DFT results

When a threefold-coordinated Si atom (O_3≡Si•) near the interface of SiO2 on polar 4H-SiC faces (4.6 Å into the amorphous SiO2 from interface 1, the Si face, (0001), of 4H-SiC against SiO2, total charge 0, reaction: Si• + HF → Si-F + H) is calculated with RPBE (remark: one path at one site in one model; the released atom ends up bonded, not free; an end point may not be fully relaxed; the reactants have a lower arrangement; not checked against measurements), the initial-state energy, E_IS, with the lone neutral dangling bond and HF in the gas phase as the energy zero is 0.07 eV.
We ran hybrid DFT (HSE06) on a Si dangling bond (backed by three O) near the interface of SiO2 on Si(001) (model 3) (3.6 Å into the amorphous SiO2 from interface 2, total charge 0, reaction: Si• + HF → Si-F + H) (remark: one path at one site in one model; the released atom ends up bonded, not free; not checked against measurements) and found that its initial-state energy, E_IS, with the lone neutral dangling bond and HF in the gas phase as the energy zero is -0.33 eV and its reaction energy from isolated reactants to isolated products is -0.99 eV.